First-principles data

HgPb₂Sn₂Te₅ [Imm2] by HISS → computed band gap Eg 0.00 eV
Ta2AgCu5 [P4/mmm] by HSE → computed band gap Eg 0.00 eV